Calculated properties

formula, symmetry, case, functional, result
anti-CdCl2-type yttrium hypocarbide, -, -, LDA, electronic DOS in a window of about ±0.2 eV centered on the Fermi energy 0.930 states/eV per atom; average Fermi velocity 2.360 10⁵ m/s; ħω_p (directional average) 2.789 eV; basal-plane Drude plasma energy ħω_p 3.082 eV; free-carrier plasma energy in the c direction 2.083 eV; direction-averaged ρλ 16.72 10⁻¹⁶ Ω m²
tetragonal yttrium dicarbide, I4/mmm, -, r²SCAN+rVV10, electronic DOS in a window of about ±0.2 eV centered on the Fermi energy 0.243 states/eV per atom; average Fermi velocity 9.659 10⁵ m/s
Au2Bi, Fd-3m, at 2 GPa, LDA, electronic DOS in a window of about ±0.2 eV centered on the Fermi energy 0.223 states/eV per atom
tetragonal LaMo₂B₂, I4/mmm, -, r²SCAN+rVV10, electronic DOS in a window of about ±0.2 eV centered on the Fermi energy 0.244 states/eV per atom; ħω_p (directional average) 4.098 eV; basal-plane Drude plasma energy ħω_p 4.945 eV; free-carrier plasma energy in the c direction 1.217 eV; direction-averaged ρλ 21.94 10⁻¹⁶ Ω m²; basal-plane ρλ 15.81 10⁻¹⁶ Ω m²